Ga4SnSb2Se (I-42m) by G0W0@HSE06 with spin-orbit coupling -> signed inversion gap at the G0W0 level (negative when bands are inverted) 0.65 eV, classification margin from one-shot GW 0.65 eV, lasting inversion energy E_inv at the G_0W_0 level 0.65 eV
BaPbSn (P2/m), start: HSE06 by G0W0@HSE06 with spin-orbit coupling -> signed inversion gap at the G0W0 level (negative when bands are inverted) -2.03 eV
SrSn₂Sb₂As₄ (P-3m1) by G0W0@HSE06 with spin-orbit coupling -> signed inversion gap at the G0W0 level (negative when bands are inverted) -0.80 eV, classification margin from one-shot GW 0.53 eV, lasting inversion energy E_inv at the G_0W_0 level -0.53 eV
Ba₂Ge (Pnma) by G0W0@HSE06 with spin-orbit coupling -> signed inversion gap at the G0W0 level (negative when bands are inverted) 0.47 eV, classification margin from one-shot GW 0.47 eV
rhombohedral bismuth by G0W0@HSE06 with spin-orbit coupling -> signed inversion gap at the G0W0 level (negative when bands are inverted) -2.54 eV, classification margin from one-shot GW 0.06 eV, lasting inversion energy E_inv at the G_0W_0 level 0.00 eV
GeSb₄Te₆S (P-3m1) by G0W0@HSE06 with spin-orbit coupling -> signed inversion gap at the G0W0 level (negative when bands are inverted) 0.07 eV, classification margin from one-shot GW 0.07 eV, lasting inversion energy E_inv at the G_0W_0 level 0.07 eV
rhombohedral bismuth selenide (R-3m) by G0W0@HSE06 with spin-orbit coupling -> signed inversion gap at the G0W0 level (negative when bands are inverted) 0.31 eV, classification margin from one-shot GW 0.31 eV
CdI2-type hafnium ditelluride by G0W0@HSE06 with spin-orbit coupling -> signed inversion gap at the G0W0 level (negative when bands are inverted) 0.65 eV, classification margin from one-shot GW 0.65 eV
HfTiC2 (R-3m) by G0W0@HSE06 with spin-orbit coupling -> signed inversion gap at the G0W0 level (negative when bands are inverted) -0.07 eV, classification margin from one-shot GW 0.04 eV, lasting inversion energy E_inv at the G_0W_0 level -0.04 eV
Ba₅Bi₂O₂ (P4/mmm) by G0W0@HSE06 with spin-orbit coupling -> signed inversion gap at the G0W0 level (negative when bands are inverted) 0.65 eV, classification margin from one-shot GW 0.65 eV, lasting inversion energy E_inv at the G_0W_0 level 0.65 eV
Li₅AgHg₃Sb₄ (P-43m) by G0W0@HSE06 with spin-orbit coupling -> signed inversion gap at the G0W0 level (negative when bands are inverted) -0.15 eV, classification margin from one-shot GW 0.15 eV, lasting inversion energy E_inv at the G_0W_0 level -0.15 eV
Sb2Te2S (Pnma) by G0W0@HSE06 with spin-orbit coupling -> signed inversion gap at the G0W0 level (negative when bands are inverted) 1.20 eV, classification margin from one-shot GW 1.20 eV